Formula; Space group; Functional; Result
GaCo₈Mn₈Ti₁₅; #107; r²SCAN; V/N 13 A^3/atom
Ba2MoN2; C2/m; r²SCAN; V/N 22 A^3/atom
TaMo4C; P4mm; r²SCAN; total magnetic moment per atom 0.0 μ_B/atom
VO2(M2); C2/m; r2SCAN+U; "rigidity modulus 100 GPa; elastic modulus (E) 260 GPa"